[r2SCAN meta-GGA] Mo diffusion along the Σ13 (31-40)[0001] symmetric tilt grain boundary in hcp Ru (remark: this method missed its lab check): segregation energy, E_seg, with respect to the most stable bulk site in Ru (negative for attraction) = -0.38 eV